benzene adsorbed on amorphous SiO2 with 4.1 OH per nm², molecularly adsorbed at 0.69 per nm² / r²SCAN+rVV10 (remark: one small patch, and a learned potential made the glass; the surface is metastable, as it has a lower form) / shortest nonbonded distance from adsorbate C to surface H 2.35 Å
amorphous InGaZnO₄ quenched at 270 K/ps, O atom (bonded to 1 In, 1 Ga and 1 Zn; 3.89 Å from the defect) at interstitial H (charge -1; as H on metal; nearest metals Zn at 1.7 Å, In at 1.8 Å, Zn at 2.9 Å, Ga at 3.2 Å and In at 3.4 Å) / DFT (r2SCAN) (remark: such values missed their lab check; a learned potential made the glass; usually not the lowest form at this charge; includes a lasting rearrangement of the glass; the sign means little, as η is near 1) / quadrupole coupling C_Q of ¹⁷O 4.97 MHz / field-gradient asymmetry η 1
clean ruthenium (0001) surface, tetrakis(dimethylamido)titanium adsorbed on a full inhibitor layer of bis(dimethylamino)dimethylsilane (bound by SiMe2(NMe2)2 → SiC6H17N2* + ½ H2; 1.9 per nm²), less one molecule per cell,, 1.57 nm² surface unit cell / transition-state theory on r²SCAN+rVV10 (remark: not checked against measurements; it binds more strongly between the inhibitors; rates may be too high at low temperature; with estimated vibrations) / Arrhenius activation energy of molecular desorption (250 °C) 1.08 eV / log10 of the prefactor of molecular desorption in s⁻¹ (250 °C) 18.8 / log10 of the rate constant of molecular desorption in s⁻¹ (150 °C) 5.9 / log10 of the rate constant of molecular desorption in s⁻¹ (250 °C) 8.4 / log10 of the rate constant of molecular desorption in s⁻¹ (350 °C) 10.1
gas-phase ligand exchange MoCp(CO)2(NO) + AlCl3 → MoCl(CO)2(NO) + AlCpCl2 / PW6B95-D3(BJ)//ωB97X-D3(BJ) (remark: not checked against measurements) / reaction enthalpy at 298 K 143.5 kJ/mol
baddeleyite-type HfO₂, Cd-for-Hf substitution, total spin moment of 2 μB in the +2 charge state and 1 μB in the +1 charge state / DD-r²SCAN + one-dimensional multiphonon theory with HSE06 coupling (remark: the same atoms are lower as another defect; the host also self-traps holes; from an extrapolated curve; such values missed their lab check badly, and real capture can be far faster) / direct multiphonon capture cross-section at 300 K (hole capture at charge +1) 1.2e-17 cm²
bare TiN(100) slab, reaction HCOOH → CHO2* + H* (by C-H scission, on the surface's metal atoms), 1.16 nm² surface unit cell / rev-vdW-DF2//r²SCAN+rVV10 (remark: not checked against measurements) / reaction energy (from the separated reactants to the adsorbed products, with the surface annealed) -0.32 eV
reaction MoH2Cp2(g) + 4 CH3CH2OH(g) → Mo(s) + 4 CH3CHO(g) + 5 C2H4(g) / r²SCAN+rVV10//rev-vdW-DF2 (remark: this method missed its lab check, putting depositions too far uphill) / electronic reaction energy 4.02 eV / reaction free energy with each gas at 1 bar (200 °C) 0.18 eV / reaction free energy with each gas at 1 bar (300 °C) -0.53 eV / reaction free energy with each gas at 1 bar (400 °C) -1.24 eV
NH₂/NH-terminated β-Si₃N₄(0001) (6.0 NH₂ nm⁻², 6.0 NH nm⁻²), band of the symmetric N-H stretch of weakly hydrogen-bonded NH2 bonded to Hf and Si (one mode per cell) at the reacting site after the step N-H* + Hf(OMe)4 → N-Hf(OMe)3* + MeOH, 1.5 nm² supercell / DFT-PBEsol (remark: not checked against measurements; the product may have lower forms) / infrared intensity (per cell, field normal to the surface) 0.2 km/mol